First-principles data

According to r2SCAN+rVV10, the band of the O-H stretch of OH bonded to Si (one mode per cell) at the reacting site after the step O-Ru(C5H5)* + H2O → O-Ru(OH)* + CpH (earlier: RuCp2 binds at O-H and loses Cp as CpH) on α-cristobalite SiO2(101) slab bearing 4.9 single silanols (≡Si-OH) per square nanometer of surface (slab model with a cell area of 1.6 nm²) (remark: the product may have lower forms) has a bond length averaged over the stretching bonds of 0.962 Å and a Cartesian interatomic force constant along the bond of 49.5 eV/Å².